Computed values

LAK + Landauer transport gives Al at the Σ5 (310)[001] symmetric tilt grain boundary in bcc Mo (occupying Mo lattice sites, 1.27 solutes per nm²) (remark: the same calculation in r2SCAN missed its lab check on pure metals' clean boundaries; may not be converged) a solute-induced increase in specific grain boundary resistance of 0.158 fΩ m², a Sharvin-corrected specific resistance of 0.861 fΩ m², a mean probability of electron backscattering at the interface of 50.5 % and a Landauer conductance divided by cross-sectional area of 0.5858 ×10¹⁵ S/m².